Calculated properties

When CaLaCrWO₆ (space group Pc, No. 7) is calculated with HSE06, the theoretical direct band gap is 1.37 eV.
We ran HSE06 on Rb₃In(OH)₆ (space group R3̄c, No. 167) and found that its theoretical direct band gap is 5.02 eV and its theoretical Eg (with SOC) is 4.86 eV.